Computed values

r2SCAN+rVV10 with HSE06 band edges gives eulytine-type Bi4Ge3O12(100) covered by cubic Mo3Si(100) (remark: this method failed a lab check: a barrier's change between two metals on one substrate) a hole barrier of 2.76 eV.
r2SCAN with hybrid band edges predicts that amorphous Y0.6Ga0.4O0.91N0.39 on 4H-SiC (remark: a learned potential made the glass) has a hole barrier of 0.851 eV.